Simulation summary

clean MgO(100), surface Mg atom (bonded to 5 O; 2.2 Å below the adsorbate-free surface's top heavy atom) beside intact adsorbed SiHCl3, coverage 0.71 × 10¹⁴ cm⁻² | r2SCAN on r2SCAN+rVV10 geometries (remark: a bond of the surface opens) | Bader charge on Mg in the ground state 1.66 e | Bader charge of Mg with the core hole (hole charge included) 2.26 e